Calculated properties

Si(110), with one H on each top Si atom, after replacing 0.8 H per nm² by Cl, 1.25 nm² cell; r2SCAN+rVV10 (remark: from a provisional projection); ICOHP_avg,before of retained Si–Si back bonds for surface Si that ends up bonded to 1 added Cl -5.56 eV; final-state average ICOHP of the unbroken back bonds to Si of surface Si atoms having 1 added Cl neighbors -5.57 eV